Task: estimate the BLYP result for the CuO(101) surface (P4₂/mmc) (7.6 Å film).
Answer: work function 5.20 eV
As measured, CuO (tenorite, C2/c) has a work function of 5.3 eV.

Task: estimate the DFT (PBE) result for the (100) surface of Ru2IrCo (I4/mmm) (5.6 Å film).
Answer: work function 4.98 eV

Task: estimate the DFT (PBE) result for the Pd₄ZnAl(100) surface (Pmn2₁) (8.1 Å film).
Answer: work function 4.50 eV

Q: What does BLYP give for the LaTe₂(100) surface (Pma2) (11.3 Å film)?
A: The work function is 4.65 eV.